| formula | space group | case | method | remark | result |
|---|---|---|---|---|---|
| tetragonal GeO2 | - | mercury replacing germanium (HgGe), charge -1, spin 1/2, about D2h symmetry, nucleus: Ge with 6 O at 1.85 to 1.90 Å, 3.45 Å from the atom with the most spin, mean of 4 alike | r2SCAN on HSE06 geometries | - | ⁷³Ge quadrupolar coupling constant 10.9 MHz; net spin within the atom's Voronoi cell 0.000 electrons |
| fluorinated bixbyite In2O3(111) at a bridging F coverage of 3.4 nm⁻² | - | Cl atom (bonded to 2 In of the surface) of reacted SiMe3Cl (split into C3H9FSi (with F from the slab, with no bond to the surface) and Cl (on In)), areal coverage of 0.56 per square nanometer | PBEsol ΔSCF on r2SCAN+rVV10 geometries | its lab check passed, but had no case like this; other products may be lower | BE(Cl 2p3/2) relative to E_vac of the surface prior to adsorption (single-line experimental calibration) 204.09 eV |
| beta-Si3N4 | - | bismuth replacing silicon (BiSi), charge 0, spin 1/2, about Cs symmetry, nucleus: Bi with 4 N at 2.09 to 2.11 Å, part of the defect, 2.11 Å from the atom with the most spin | PBEsol on HSE06 geometries | this charge is never the stable one; the isotropic part lacks core polarization | ²⁰⁹Bi isotropic hyperfine parameter a 22504 MHz; b for ²⁰⁹Bi (A∥ = a + 2b) -19.1 MHz |
| N_i near the a-HfO2/a-InGaZn4O7 interface | - | 0.6 Å into the amorphous HfO2 from interface 2, bonded to 3 O at charge +5, bonded to 1 Hf + 1 In + 1 O + 1 Zn at charge -1 | DFT-HSE06 | one site in one model; includes a wider rearrangement of the stack; its depth differs with its charge; this method missed its lab check | effective correlation energy U_eff at charge state +1 -0.12 eV |
| monoclinic ZrO2 | P21/c | Cl on O's site, on the O site with 3 Zr neighbours at a mean 2.09 Å, net spin 0 μB at charge +3 and 1 μB at charge +2, in a metastable form at charge +2 | DFT-HSE06 | it has rearranged away from the named sites; the same atoms are lower as another defect; one charge is never the lowest (negative U); the host also self-traps holes; such energies were too low in their lab check | vertical optical ionization energy, hole to the valence band, initial charge state +3 4.31 eV |
| van der Waals heterostructure of monolayer GaSe on polar monolayer In2Te3 (α-In2Se3 structure) | - | 2×2 on √3×√3, rotated 30°, strain on the polar layer, value with P pointing at GaSe minus value with P pointing away from it | rev-vdW-DF2 with spin-orbit coupling | not checked against measurements | change in the average electrostatic potential at the GaSe atoms relative to that at the polar-layer atoms 0.715 V |
| zinc-blende BP | F-43m | interstitial Ni, charge +1, 1 unpaired electron | r2SCAN + T-matrix | not checked against measurements; leaves out scattering by the defect's spin or reorientation; sensitive to a small gap between the defect's levels | lowest resonant phonon-scattering frequency, sharp or broad, from the scattering phase shifts 3.2 THz |
| single Al adatom on Al(111) with 25% of the surface-layer atoms replaced by Ag | - | - | r2SCAN+rVV10 | the added element's arrangement is assumed | place-exchange energy with a surface atom -0.011 eV |
| amorphous InGaZnO4 with 6.9 OH per nm² | - | band of the rock of SiH2 bonded to two O (mixed with the skeletal bend at SiH2 bonded to two O; one mode per cell) at the reacting site after the step O-SiH3* + H2O → O-SiH2(OH)* + H2 (earlier: SiH3(NiPr2) binds at O-H and loses NiPr2 as HNiPr2), 1.2 nm² cell | rev-vdW-DF2 | not checked against measurements; one small patch, and a learned potential made the glass; the product may have lower forms | IIR per cell (E ⊥ surface) 38 km/mol |
| the reaction HCOOH* → HCO* + OH* on Ru(0001) precovered with 5.9 CH3 per nm² | - | 1.02 nm² cell | harmonic transition-state theory on RPBE//rev-vdW-DF2 | - | log10 of the forward rate constant in s⁻¹ at 200 °C 6.1; log10 of the forward rate constant in s⁻¹ at 300 °C 7.2; log10 of the forward rate constant in s⁻¹ at 400 °C 8.0 |
| amorphous oxide with a metal composition of In:Ga:Zn = 5:1:6 | - | O atom (neighbours In at 2.05 Å (which has 3 O), In at 2.10 Å (6 O), In at 2.19 Å (6 O); 3.58 Å from the defect) at an O vacancy with one H 2.7 Å away (charge 0; as H on metal; the missing O was bonded to 2 In and 2 Zn; the metals nearest to the vacant site are In at 2.0 Å, Zn at 2.0 Å, In at 2.2 Å, Zn at 2.7 Å and Ga at 3.6 Å) | DFT-r2SCAN | not checked against measurements; a learned potential made the glass; this form is never the stable one in HSE06 | one-third of the trace of the ¹⁷O hyperfine tensor -35.9 MHz; ¹⁷O hyperfine principal value (smallest in magnitude) -22.7 MHz; principal ¹⁷O hyperfine coupling constant of intermediate magnitude -23.1 MHz; principal value of A(¹⁷O) with the largest magnitude -62.0 MHz |
| amorphous oxide with a metal composition of In:Ga:Zn = 2:1:3 | - | O atom (neighbours Ga at 1.84 Å (which has 4 O), In at 2.01 Å (4 O), In at 2.31 Å (6 O)), quenched structure 6, no defects, broadening of 1 eV, energy axis shifted so the ZnO peak matches experiment | r2SCAN with a full core hole | such values missed their lab check; a learned potential made the glass | X-ray absorption onset E_onset at the O K edge (0.25 Mb criterion) 531.12 eV; O K-edge XAS intensity-weighted average energy (IWAE, 528–548 eV) 538.62 eV; E_peak (O K-edge XAS, peak 1 of 2) 534.2 eV; O K-edge absorption peak energy (2nd of 2 peaks) 545.9 eV |